formula & system & method & remark & result \\
\hline
a parallel bilayer of BN in Ab Bc stacking & under a vertical pressure of 2 GPa, sites lettered from the bottom, anions in capitals & HSE06 on r2SCAN+rVV10 geometries & not checked against measurements & E$_{VBM}$(K) − E$_{vac}$ (top side) -6.482 eV; proportion of the valence-band-edge state localised in layer 1 from the bottom 100 %; proportion of the valence-band-edge state localised in layer 2 from the bottom 0.00 %; energy of the conduction band bottom at M with the top-side vacuum level set to zero -0.718 eV; wavefunction weight on layer 1 from the bottom at the conduction band edge E$_{c}$ 37 %; wavefunction weight on layer 2 from the bottom at the conduction band edge E$_{c}$ 63 % \\
stack of α-In2Se3 (fourfold side down), α-In2Se3 (fourfold side down) and α-In2Se3 (fourfold side up) (bottom to top) in AbBcA CbBaC AcBbA stacking & stacking sequence read from the bottom up, capital letters denote anions & HSE06 on r2SCAN+rVV10 geometries & not checked against measurements & valence band edge relative to the vacuum level above the top surface (at 0.30 of the distance from Γ to M) -5.504 eV; proportion of the valence-band-edge state localised in layer 1 from the bottom 0.00 %; proportion of the valence-band-edge state localised in layer 2 from the bottom 50 %; proportion of the valence-band-edge state localised in layer 3 from the bottom 50 %; conduction band minimum at Γ relative to the top vacuum level -5.351 eV; wavefunction weight on layer 1 from the bottom at the conduction band edge E$_{c}$ 93 % \\
a stack of WS2, MoS2 and WS2 (bottom to top) in AbA BcB CbC stacking & sites lettered from the bottom, anions in capitals, strained to a common lattice & optB86b-vdW & not checked against measurements & E$_{v}$ vs. top-surface vacuum level -5.498 eV; E$_{C}$ − E$_{vac}$,top -4.350 eV \\
multilayer WSe$_{2}$ (N = 4 layers) in AbA/BcB/CaC/AbA registry & stacking sequence read from the bottom up, capital letters denote anions & DFT (LDA) & not checked against measurements & E$_{v}$ vs. top-surface vacuum level -5.164 eV; E$_{C}$ − E$_{vac}$,top -4.167 eV \\
parallel bilayer InSe with AbbA BccB stacking & biaxial strain ε = -4%, site order: bottom to top, uppercase = anion & rev-vdW-DF2 with spin-orbit coupling & not checked against measurements & valence band edge relative to the vacuum level above the top surface (at 0.17 of the distance from Γ to M) -5.993 eV; proportion of the valence-band-edge state localised in layer 1 from the bottom 45 %; proportion of the valence-band-edge state localised in layer 2 from the bottom 55 %; conduction band minimum at Γ relative to the top vacuum level -4.491 eV; wavefunction weight on layer 1 from the bottom at the conduction band edge E$_{c}$ 50 %; wavefunction weight on layer 2 from the bottom at the conduction band edge E$_{c}$ 50 % \\
an antiparallel bilayer of PtS2 in AbC AcB stacking & at -4% biaxial strain, sites lettered from the bottom, anions in capitals & r2SCAN+rVV10 & not checked against measurements & VBM relative to the vacuum level above (at 0.29 of the way from Γ to K) -6.161 eV; proportion of the valence-band-edge state localised in layer 1 from the bottom 55 %; proportion of the valence-band-edge state localised in layer 2 from the bottom 45 %; conduction band minimum at 0.71 of the way along Γ–K relative to the top vacuum level -4.746 eV; wavefunction weight on layer 1 from the bottom at the conduction band edge E$_{c}$ 27 %; wavefunction weight on layer 2 from the bottom at the conduction band edge E$_{c}$ 73 % \\
AbA BcB CaC van der Waals homostructure of 3 MoSe$_{2}$ layers & stacking sequence read from the bottom up, capital letters denote anions & rev-vdW-DF2 & not checked against measurements & E$_{v}$ vs. top-surface vacuum level -5.318 eV; E$_{C}$ − E$_{vac}$,top -4.308 eV \\
antiparallel bilayer of GaS on H-MoTe2 in AbA CbbC stacking & bottom-up stacking notation, uppercase anions, strained into a commensurate 1×1 cell & rev-vdW-DF2 with spin-orbit coupling & not checked against measurements & E$_{VBM}$(K) − E$_{vac}$ (top side) -5.000 eV; proportion of the valence-band-edge state localised in layer 1 from the bottom 100 %; proportion of the valence-band-edge state localised in layer 2 from the bottom 0.00 %; vacuum-aligned CBM at K (top-side vacuum reference) -4.086 eV; wavefunction weight on layer 1 from the bottom at the conduction band edge E$_{c}$ 100 %; wavefunction weight on layer 2 from the bottom at the conduction band edge E$_{c}$ 0.00 % \\
3-layer stack of MoSi2N4 in AbBcBbA BaAcAaB AbBcBbA stacking & stacking sequence read from the bottom up, capital letters denote anions & r2SCAN+rVV10 & not checked against measurements & VBM at Γ relative to the vacuum level above -5.392 eV; proportion of the valence-band-edge state localised in layer 1 from the bottom 22 %; proportion of the valence-band-edge state localised in layer 2 from the bottom 56 %; proportion of the valence-band-edge state localised in layer 3 from the bottom 22 %; vacuum-aligned CBM at K (top-side vacuum reference) -3.561 eV; wavefunction weight on layer 1 from the bottom at the conduction band edge E$_{c}$ 33 % \\
bilayer of α-In2Se3-type Ga2S3 (fourfold side down) in AbBcA BaAcB stacking & stacking sequence read from the bottom up, capital letters denote anions & optB86b-vdW & not checked against measurements & E$_{v}$ vs. top-surface vacuum level -6.928 eV; E$_{C}$ − E$_{vac}$,top -6.549 eV \\
5-layer stack of WS2 in AbA BcB CbC BcB CbC stacking & stacking sequence read from the bottom up, capital letters denote anions & HSE06 on r2SCAN+rVV10 geometries & not checked against measurements & VBM at Γ relative to the vacuum level above -5.538 eV; proportion of the valence-band-edge state localised in layer 1 from the bottom 5 %; proportion of the valence-band-edge state localised in layer 2 from the bottom 26 %; proportion of the valence-band-edge state localised in layer 3 from the bottom 38 %; proportion of the valence-band-edge state localised in layer 4 from the bottom 26 %; proportion of the valence-band-edge state localised in layer 5 from the bottom 6 % \\
an antiparallel bilayer of SnS2 in AbC AcB stacking & at +4% biaxial strain, sites lettered from the bottom, anions in capitals & DFT (LDA) & not checked against measurements & E$_{v}$ vs. top-surface vacuum level -6.732 eV; E$_{C}$ − E$_{vac}$,top -5.654 eV \\